Calculated properties

Formula  Symmetry  Method  Result
NpBr4 (neptunium tetrabromide)  C2/m  r2SCAN+rVV10 shifted to the HSE06 gap  refractive index at 589 nm (at 34° from c) 2.17; refractive index at 589 nm (along b) 2.34; refractive index at 589 nm (at 26° from a) 2.36
ordered Ba0.5Sr0.5Sn  Pmc21  r2SCAN meta-GGA  electrons per atom (filled shells, Ba 5p) 6.0; band centre from the Fermi level (filled shells, Ba 5p) -14.19 eV; electrons per atom (filled shells, Sn 5s) 1.6; band centre from the Fermi level (filled shells, Sn 5s) -7.29 eV; electrons per atom (filled shells, Sn 5p) 3.6; band centre from the Fermi level (filled shells, Sn 5p) -2.01 eV
Sc4Rh5Cu  P4/mmm  r2SCAN meta-GGA  width of hyperbolic range 0.00 eV; mean interband ε2 from 800 to 2500 nm 40
Ag3Bi  Pmmn  r2SCAN meta-GGA  nearest neighbours (Ag–Ag) 2.90 Å; nearest neighbours (Ag–Bi) 3.06 Å